Computed values

When OH⁻-induced Si–O bond scission in Si(CH3)(OH)2–OSiH3 (low-k OSG cluster model) in aqueous solution (associative attack at 1 molar etchant, with 2 more water molecules included explicitly) is calculated with ωB97M-V/C-PCM//B3LYP-D4 (remark: this method missed its lab check), the Gibbs free energy of the reactant complex relative to the separated reactants at 25 °C is -21.5 kJ mol⁻¹, the activation free energy from the separated reactants to the first transition state (Si–O bond formation) at 25 °C is 26.3 kJ mol⁻¹, the Gibbs free energy change for forming the intermediate adduct from the separated reactants at 25 °C is 8.1 kJ mol⁻¹, the G_rel(TS2) at 25 °C (Si–O bond rupture, isolated reactants = 0) is 19.6 kJ mol⁻¹ and the relative free energy of the product complex (PC) at 25 °C, with the sum of the isolated reactants set to zero is -35.1 kJ mol⁻¹.
We ran r2SCAN+rVV10 on Nb_6/m-HfO2(-111) with 2.3 terminal OH/nm² and 2.3 bridging OH/nm² (remark: this method missed its lab check; reactions weren't searched for, so a lower one may exist) and found that its ΔE (surface-bond-breaking vs lowest-energy intact configuration) is -1.77 eV.
We ran r2SCAN + T-matrix and Boltzmann transport on interstitial As in wurtzite AlN [P63mc] (neutral, 1 unpaired electron, averaged over directions) (remark: this method missed its lab check; leaves out scattering by the defect's spin or reorientation; rough, as it's largely extrapolated to long waves) and found that its phononic thermal conductivity at 300 K with 1 × 10²¹ defects per cubic centimetre is 29.9 W/(m K).
We ran PBE0-D3(BJ)//ωB97X-D3(BJ) on the gas-phase ligand exchange SiH(N(CH3)2)3 + Zn(C2H5)2 → SiH(CH2CH3)(N(CH3)2)2 + Zn(N(CH3)2)(C2H5) (remark: not checked against measurements) and found that its enthalpy barrier at 298 K with respect to the free reactants on the singlet potential energy surface is 80.9 kJ mol⁻¹.
We ran PBEsol on HSE06 geometries on molybdenum on the tin site (Mo_Sn) in cassiterite (SnO2) (charge 0, spin 1, about C2h symmetry, nucleus: O with 2 Sn at 2.05 to 2.06 Å and 1 Mo at 2.06 Å, 2.06 Å from the atom with the most spin, mean of 2 alike) (remark: not a gapped ground state in this method) and found that its ¹⁷O isotropic hyperfine coupling constant is -0.89 MHz, its anisotropic part b of the ¹⁷O hyperfine interaction (A∥ = a_iso + 2b) is -1.25 MHz, its ¹⁷O quadrupolar coupling constant CQ is 4.73 MHz and its site spin magnetisation (Voronoi-cell integration) is 0.057 electrons.
We ran binary-encounter-Bethe (BEB) theory on G0W0 levels//ωB97X-D3(BJ) on gaseous AlF (name: aluminium monofluoride) (remark: this method missed its lab check) and found that its peak total electron-impact ionisation cross-section is 4.30 Å².
We ran optB88-vdW//rev-vdW-DF2 on AlI3 adsorbed on Al/Co-terminated CoAl(110) precovered with 6.6 Cl per nm² (0.91 nm² cell) (remark: the same calculation in rev-vdW-DF2 missed its lab check on clean surfaces; the layer rearranges into a higher form than its reference, and a lower one may exist; an adsorbate has partly split; it may split as it lands; a ligand has nearly left the adsorbed molecule) and found that its coverage-induced change in adsorption energy from the clean surface (positive if weaker) is 1.86 eV.
When an O atom (neighbours Ga at 1.85 Å (which has 4 O), Ga at 1.94 Å (5 O), Ga at 1.99 Å (4 O), Ga at 2.25 Å (5 O)) in a-GaZnO (Ga:Zn = 2:1) (sample 4, generated by quenching, no defect introduced, smeared by 1 eV, energy axis anchored to the peak position measured for ZnO) is calculated with r2SCAN with half a core hole (remark: such values missed their lab check; a learned potential made the glass), the O K-edge onset energy (σ = 0.25 Mb) is 533.08 eV, the O K-edge XAS intensity-weighted average energy (IWAE, 528–548 eV) is 539.49 eV, the energy position of peak 1 of 4 in the O K-edge X-ray absorption near-edge structure is 535.1 eV, the hν at the 2nd of 4 O K-edge absorption maxima is 538.1 eV, the hν at O K-edge XAS peak 3 of 4 is 539.8 eV and the position of the 4th of 4 absorption peaks at the O K edge is 545.0 eV.
When the dissociation of adsorbed CH3OH into CH2OH* and H* on Ir(111) bearing 1.9 hexafluoroacetylacetonate per nm² (1.61 nm² cell, hfac: hexafluoroacetylacetonate) is calculated with harmonic transition-state theory on optB88-vdW//rev-vdW-DF2 (remark: the same calculation in rev-vdW-DF2 missed its lab check on clean surfaces' barriers), the log10 of the forward rate constant in s⁻¹ at 200 °C is 2.7, the log10 of the forward rate constant in s⁻¹ at 300 °C is 4.4, the log10 of the forward rate constant in s⁻¹ at 400 °C is 5.6 and the base-10 logarithm of the per-site reverse rate constant in s⁻¹ at 300 °C and unit coverages is 6.0.
When the breaking of the Si-N bond in a cluster model of SiCN, Si(CH2SiH3)(OH)2-NHSiH3, by H3PO4 with H3O⁺ participation in the aqueous phase (3 additional explicit water molecules, 1 M preassociated etchant, associative pathway) is calculated with PBE0-D3(BJ)/SMD//B3LYP-D4 (remark: this method missed its lab check), the Gibbs free energy of the reactant complex relative to the separated reactants at 25 °C is 4.6 kJ mol⁻¹, the activation free energy from the separated reactants to the first transition state (Si–O bond formation) at 25 °C is 39.7 kJ mol⁻¹, the Gibbs free energy change for forming the intermediate adduct from the separated reactants at 25 °C is 9.9 kJ mol⁻¹ and the relative free energy of the product complex (PC) at 25 °C, with the sum of the isolated reactants set to zero is -54.7 kJ mol⁻¹.
When a shorted capacitor of polar (Pca21) ZrO2 (001) between W(110) electrodes (8 cation planes thick, bcc W strained to fit the film, abrupt single-domain model, polarization counted from cubic fluorite, with 1/2 O removed and 1/2 N added for each outermost cation at its top interface, polarized away from the top interface, at the interface that the polarization points toward) is calculated with r2SCAN+rVV10 (remark: not checked against measurements), the height of the first electrode layer above the film's outermost cations is 2.55 Å, the corrugation of the electrode plane nearest the film is 0.34 Å, the Q_Bader/A of the electrode's nearer half is -0.03 e/nm², the average atoms-in-molecules (AIM) charge q(O) of the film's outermost oxygen is -1.26 e and the maximum height of the film's O atoms above its outermost cation plane is 0.92 Å.
When Pt on Zn's site in MgZn3Se4 [P-43m] (an ordered alloy) is calculated with HSE06 hybrid DFT, the emission bandwidth at 300 K for hole capture by a center of charge -1 is 0.48 eV.
We ran harmonic transition-state theory on RPBE//rev-vdW-DF2 on the reaction cyclo[C(CHCH2)CHCHCHCH]* → cyclo[C(CHCH)CHCHCHCH]* + H* on Ni/Si-terminated NiSi(010) (axes b < a < c) and found that its log10 of the forward rate constant in s⁻¹ at 200 °C is -5.0, its log10 of the forward rate constant in s⁻¹ at 300 °C is -1.8, its log10 of the forward rate constant in s⁻¹ at 400 °C is 0.4 and its base-10 logarithm of the per-site reverse rate constant in s⁻¹ at 300 °C and unit coverages is 3.5.
When Al(N(CH3)2)2(EtCp)* → Al(N(CH3)2)2* + EtCp* on the Al-terminated (10-11) surface of Ni2Al3 is calculated with harmonic transition-state theory on rev-vdW-DF2 (remark: this method missed its lab check on barriers; an adsorbate's ring lies on the surface, and has nearly left its metal), the log10 of the forward rate constant in s⁻¹ at 200 °C is 7.8, the log10 of the forward rate constant in s⁻¹ at 300 °C is 8.8 and the log10 of the forward rate constant in s⁻¹ at 400 °C is 9.5.
We ran DFT (PBEsol) on the band of the C-C stretch of CH3 bonded to C (mixed with the torsion of OH bonded to Si; the lower in wavenumber of 2 such; one mode per cell) at the reacting site after the step O-HfCl3* + tBuOH → O-HfCl2(OtBu)* + HCl (earlier: HfCl4 binds at O-H and loses Cl as HCl) on α-cristobalite SiO2(101) with 4.9 single silanols per nm² (1.6 nm² cell) (remark: the product may have lower forms) and found that its average interatomic distance in the bonds that stretch is 1.521 Å.
When the activated complex in the gas-phase protolytic reaction between NbF5 and CH3CH2OH that yields Nb(CH3CH2O)F4 and HF (reaction path with 2S+1 = 1) is calculated with ωB97X-D3(BJ), the breaking Nb–F bond length is 2.22 Å, the Nb-F Mayer bond order (breaking bond) is 0.40, the breaking H–O bond length is 1.30 Å, the H-O Mayer bond order (breaking bond) is 0.34, the forming Nb–O bond length is 2.01 Å and the MBO of the forming Nb–O bond is 0.71.